Computed values

ScGaTiO5 (P21/c) | r²SCAN+U | ρ: 4.98 g/cm³
NiFeHfO5 (P21/c) | r²SCAN+U | ρ: 7.05 g/cm³ | energy relative to competing phases: 73 meV atom⁻¹
half-Heusler MnCoTe | r2SCAN | ρ: 8.03 g/cm³ | energy relative to competing phases: 257 meV atom⁻¹ | atomisation energy per atom: 3.56 eV atom⁻¹ | DOS at E$_F$: 0.41 per eV per atom
Ca$_4$P$_2$Te (Pnma, #62) | r2SCAN | ρ: 2.96 g/cm³ | atomisation energy per atom: 4.01 eV atom⁻¹